At the LAK level, K₄ZnAs₂ in R3̄m, #166 (remark: doubtful: it includes the strain energy of another functional's geometry) shows a ΔE_f of -0.6 eV per atom. According to DFT (PBEsol), WZrTi₂Si₈ in Amm2, #38 has a ΔE_f of -0.5 eV per atom.